{"formula": "Ca2Ni3CuSiGe", "sg": "P3m1", "case": "1/1 SL", "xc": "SevenNet-0 (machine-learned potential)", "formation energy [eV per atom]": -0.45}
{"formula": "Mg3ZnSeSTe2", "sg": "Pmm2", "case": "1/1 SL", "xc": "DFT-LDA", "remark": "doubtful: it includes the strain energy of another functional's geometry", "formation energy [eV per atom]": -0.93}
{"formula": "PdAuIn3", "sg": "P2/c", "case": "2/2 SL", "xc": "PET-OMat-S (machine-learned potential)", "formation energy [eV per atom]": -0.31}
{"formula": "Ga2AlInSe2S2", "sg": "P3m1", "case": "2/2 SL", "xc": "r2SCAN+D3(BJ)", "formation energy [eV per atom]": -0.77}
{"formula": "MnPtNi6", "sg": "P4/mmm", "case": "1 + 1 superlattice", "xc": "PET-OMat-S (machine-learned potential)", "formation energy [eV per atom]": -0.09}
{"formula": "BeMg2SSe2", "sg": "Imm2", "xc": "HSE06 hybrid DFT", "formation energy [eV per atom]": -1.23}
{"formula": "NbVC2", "sg": "P4/mmm", "case": "1 + 1 superlattice", "xc": "rMS-RPBEl", "formation energy [eV per atom]": -0.46}
{"formula": "SrLiBiTe3", "sg": "P21/m", "xc": "r2SCAN meta-GGA", "formation energy [eV per atom]": -1.04}
{"formula": "TiTe", "sg": "P-6m2", "xc": "r2SCAN-L", "formation energy [eV per atom]": -0.65}
{"formula": "Hg4SrBi2", "sg": "R-3m", "xc": "MS-B86bl", "remark": "doubtful: it includes the strain energy of another functional's geometry", "formation energy [eV per atom]": -0.28}
{"formula": "Mg2PdCu3", "sg": "R-3m", "xc": "DFT (PBEsol)", "formation energy [eV per atom]": -0.28}
{"formula": "ordered Ni3Si0.5Ge0.5", "sg": "R-3m", "case": "2/2 SL", "xc": "DFT (PBEsol)", "formation energy [eV per atom]": -0.43}
{"formula": "HfTiC", "sg": "R-3m", "case": "2/2 SL", "xc": "DFT (PBEsol)", "formation energy [eV per atom]": -0.70}
{"formula": "MgHf2C", "sg": "R-3m", "xc": "DFT (PBEsol)", "formation energy [eV per atom]": -0.53}
{"formula": "TaMoRu2Si2", "sg": "Pmm2", "case": "2/2 SL", "xc": "HSE06 hybrid DFT", "remark": "doubtful: it includes the strain energy of another functional's geometry", "formation energy [eV per atom]": -0.54}
{"formula": "ZrTiTaVN2", "sg": "Pma2", "case": "2/2 SL", "xc": "PET-OMat-S (machine-learned potential)", "formation energy [eV per atom]": -1.16}
{"formula": "LaAg2AlIn", "sg": "I4mm", "case": "1/1 SL", "xc": "DFT-LDA", "remark": "doubtful: it includes the strain energy of another functional's geometry", "formation energy [eV per atom]": -0.35}
{"formula": "LaVN2", "sg": "P4/mmm", "xc": "optB88-vdW", "remark": "doubtful: it includes the strain energy of another functional's geometry", "formation energy [eV per atom]": -1.39}
{"formula": "Sr2MgZnN", "sg": "P4/mmm", "xc": "r2SCAN meta-GGA", "formation energy [eV per atom]": -0.38}
{"formula": "HfSn2", "sg": "Cmcm", "xc": "LAK", "remark": "doubtful: it includes the strain energy of another functional's geometry", "formation energy [eV per atom]": 0.00}
{"formula": "TaCoIr", "sg": "Pmma", "case": "2/2 SL", "xc": "PET-OMat-S (machine-learned potential)", "formation energy [eV per atom]": -0.42}
{"formula": "AgCuAuInBi2", "sg": "Pm", "case": "2/2 SL", "xc": "r2SCAN meta-GGA", "formation energy [eV per atom]": 0.04}
{"formula": "Mg4Y6AlZn", "sg": "P2/m", "case": "1/1 SL", "xc": "r2SCAN meta-GGA", "formation energy [eV per atom]": -0.23}
{"formula": "Sr2HgSn", "sg": "P4/mmm", "xc": "DFT (PBEsol)", "formation energy [eV per atom]": -0.64}
{"formula": "Ti2Cu5Ni5", "sg": "Pmma", "case": "2 + 2 superlattice", "xc": "HSE06 hybrid DFT", "formation energy [eV per atom]": -0.11}
{"formula": "ordered Al0.5Ga0.5Te", "sg": "P4/mmm", "case": "3/3 SL", "xc": "HSE06 hybrid DFT", "remark": "doubtful: it includes the strain energy of another functional's geometry", "formation energy [eV per atom]": -0.26}
{"formula": "CrAu5", "sg": "Cmmm", "xc": "BLYP", "remark": "doubtful: it includes the strain energy of another functional's geometry", "formation energy [eV per atom]": 0.05}
{"formula": "PdTeS", "sg": "P212121", "xc": "SevenNet-l3i5 (machine-learned potential)", "remark": "doubtful: it relaxed to a cell whose proportions differ from the given one's by over 8%", "formation energy [eV per atom]": -0.27}
{"formula": "Pd2CuNiIn4Bi2", "sg": "P3m1", "case": "1/1 SL", "xc": "DFT (PBEsol)", "formation energy [eV per atom]": -0.15}
{"formula": "Ta4WRu3", "sg": "P4/mmm", "xc": "r2SCAN+SOC", "formation energy [eV per atom]": -0.34}
{"formula": "Hf2ZrTiSi4", "sg": "Pm", "xc": "DFT (PBEsol)", "formation energy [eV per atom]": -0.90}
{"formula": "In8BiSb", "sg": "P-3m1", "case": "2/2 SL", "xc": "MACE-MPA-0 (machine-learned potential)", "formation energy [eV per atom]": 0.03}